Calculated properties

When Co6Ni5Ir in Cmmm, #65 is calculated with r²SCAN, the density of states at the Fermi energy including spin-orbit interaction is 0.77 per eV per atom and the SOC-corrected cohesive energy is 4.75 eV/atom.